When tungsten(IV) sulfide (WS2) [P6_3/mmc] (P = 3 GPa) is calculated with PBE+D3(BJ), the lowest optical phonon frequency at Γ (imaginary shown as negative) is 38.20 cm-1 and the mean electronic dielectric constant ε∞ is 12.28. When WS2 (3R, R3m) at ambient pressure is measured, the electronic permittivity is 19 (in the basal plane, 298 K, derived from reflectance at 0.83 um).
We ran PBEsol on LiPdGa2 [Fm-3m] and found that its lowest optical phonon frequency at Γ (imaginary shown as negative) is 132.4 cm-1.